Calculated properties

formula, symmetry, case, method, Mg Bader charge q (ground state) [e], Bader charge difference Δq of Mg (defective minus pristine crystal) [e]
MgO, Fm-3m, "Zr on Mg's site, charge +2, atom: Mg with 6 O at 2.04 to 2.17 Å, 3.1 Å from the defect", r2SCAN, 1.67, 0.00